DFT results

According to r²SCAN+rVV10, the (011) facet of monoclinic PdRuSbTe3 (P2_1, No. 4) has a specific surface energy of 0.93 J m-2.
According to r2SCAN, the (10-11) facet of rhombohedral Li3Ti3Ta5Co8Si8 (R3m, No. 160) (no spin) (remark: may be polar) has a specific surface energy of 2.24 J m-2.
According to r²SCAN+rVV10, the (001) facet of orthorhombic Li2ZnSe2 (Pmm2, No. 25) has a specific surface energy of 0.52 J m-2.
According to r²SCAN+U+rVV10, the (011) facet of monoclinic nickel nitrate (Ni(NO3)2) (C2/c, No. 15) has a specific surface energy of 0.21 J m-2.
At the r2SCAN level, the (20-23) facet of hexagonal Sc2GaTe (P6_3/mmc, No. 194) shows a specific surface energy of 1.04 J m-2.
At the r²SCAN+rVV10 level, the (201) facet of monoclinic TlIn2F7 (C2/m, No. 12) (remark: perhaps lowered by a distortion) shows a specific surface energy of 0.49 J m-2.
At the PBEsol level, the (10-10) facet of hexagonal Pd6In2B (P6_3mc, No. 186) shows a specific surface energy of 1.61 J m-2.
At the r²SCAN+rVV10 level, the (100) facet of monoclinic Mg3Se2S (C2, No. 5) shows a specific surface energy of 0.69 J m-2.
At the r2SCAN level, the (110) surface of LiLa2AgO4 (P4/mmm) shows a specific surface energy of 0.53 J m-2.
According to r2SCAN, the (103) facet of triclinic Hf2Ta4Rh5Ir2Sb7 (P1, No. 1) (remark: may be polar) has a specific surface energy of 1.80 J m-2.
At the r2SCAN level, the (102) facet of tetragonal SrAcAlTiO6 (P4_2/mmc, No. 131) (remark: may be polar) shows a specific surface energy of 2.11 J m-2.
At the r2SCAN level, the (301) facet of tetragonal Zr4MoGe3 (I4/mcm, No. 140) shows a specific surface energy of 1.91 J m-2.